Simulation summary

At the HSE06 hybrid DFT level, a Ga dangling bond (backed by two As and one O) near the interface of Al2O3 on cation-terminated In0.5Ga0.5As(001) (0.5 Å into the In0.5Ga0.5As from interface 1, the upper cation-terminated (001) face of In0.5Ga0.5As against Al2O3, total charge 0, reaction: among the atoms of Ga-H + HCl, a step that breaks Cl-H and forms In-Cl, Al-O and H-H) (remark: one path at one site in one model; a more direct path may be much lower; the H2 is bound to the site; an end point may not be fully relaxed; not checked against measurements) shows a transition-state energy relative to the isolated neutral passivated site and gas-phase HCl of 0.36 eV.